Computed values

Q: What does HSE06 (partly with r2SCAN force constants) + T-matrix and Boltzmann transport give for the Nb_Ga defect in GaN (q = +1, spin 1/2, defects at 1×10²⁶ m⁻³, phonon-electron scattering omitted, mean over crystal directions) (remark: the same calculation in r2SCAN missed its lab check on dopants that give free carriers; the defect's scattering is probably a little low; leaves out scattering by the defect's spin or reorientation; from a small supercell, whose images affect the defect strongly)?
A: The lattice thermal conductivity at 300 K (with only the defect's force-constant change) is 112 W/(m K).

Task: estimate the RPBE//rev-vdW-DF2 result for AlH(CH3) adsorbed on Al/Co-terminated CoAl(110) precovered with 6.6 CO per nm² (0.91 nm² cell) (remark: the same calculation in rev-vdW-DF2 missed its lab check on clean surfaces).
Answer: formation energy (against Al(s) and CH4(g)) -0.28 eV and change in adsorption energy from the clean surface (positive if weaker) 0.84 eV

Q: What does LDA give for a bilayer of H-MoSeTe (Se-Mo-Te from the bottom) sliding from AbA BcB to AbA CaC stacking (stacking written from the bottom layer up, anion sites capitalized) (remark: not checked against measurements; the LDA lacks long-range dispersion)?
A: The interlayer binding energy (in AbA BcB stacking) is 14.66 meV/Å².

Task: estimate the RPBE//r2SCAN+rVV10 result for the ligand transfer F* + AlCl(CH3)2 → CH3* + AlFCl(CH3), which hands CH3 to a top In atom (originally bonded to 3 O and 3 F; already with 2 CH3 in place of as many F; already 2.7 Å from its original site) on fluorinated bixbyite In₂O₃(111) with 3.4 F/nm² (1.78 nm² surface cell) (remark: r2SCAN+rVV10 missed its lab check on barriers; other bonds change too; the barrier may be largely the molecule's release from another site; the reagent may bind far more strongly at the surface's O).
Answer: overall barrier (largest rise from any state to a later one, desorption included) 1.34 eV

Task: estimate the harmonic transition-state theory on optB88-vdW//rev-vdW-DF2 result for the surface reaction Al(CH₃)₃(a) → Al(CH₃)₂(a) + CH₃(a) on Al-terminated Al₃Ti(110) with F preadsorbed at 15.0 atoms nm⁻² (surface cell area 1.4 nm²) (remark: the same calculation in rev-vdW-DF2 missed its lab check on clean surfaces' barriers; the layer has a lower arrangement that the search missed; the saddle has no imaginary mode on a rigid slab; the surface itself rearranges; may include a further rebuilding of the surface; any barrier to entering the layer is left out; the saddle is mainly another motion than the bond's breaking).
Answer: log10 of the reaction probability per collision from the gas (300 °C, if the layer doesn't block it) -3.5

Task: estimate the r2SCAN+rVV10 result for MoO2Cl2 adsorbed on bare InAs(110) (coverage 0.64 per nm², intact).
Answer: deformation energy of the surface 0.47 eV, deformation energy of the adsorbate 1.69 eV, interaction energy of the deformed adsorbate and surface -3.56 eV, nonlocal dispersion term of the adsorption energy -0.39 eV, zero-point energy change on adsorption 0.01 eV and highest harmonic wavenumber of the adsorbate 982 cm-1

Q: What does r2SCAN+rVV10 give for the band of the bend of SiH bonded to three Si (6 modes per cell) beside the reacting site before the step SiHCl3(g) → SiCl3* + H* (at two bonded surface atoms (bare Si and bare Si)) on otherwise H-covered Si(110) (1.3 nm² cell)?
A: The harmonic wavenumber (intensity-weighted mean) is 624 cm-1 and the harmonic wavenumber with D in place of H is 466 cm-1.

Task: estimate the RPBE on r2SCAN geometries result for vacancy-mediated scandium diffusion in RuSi (space group Pm3̄m, no. 221) (substitutional on the Ru site, paired with a Ru vacancy, chemical potentials limited by the elemental phases or spontaneous vacancy formation, competing compounds neglected) (remark: the same calculation in r2SCAN missed its lab check; may not be converged with the cell's size; an upper bound; diffusion in real samples may be far faster).
Answer: activation energy of diffusion with equilibrium vacancies (Ru-rich) 4.06 eV and activation energy of diffusion with equilibrium vacancies (Si-rich) 3.59 eV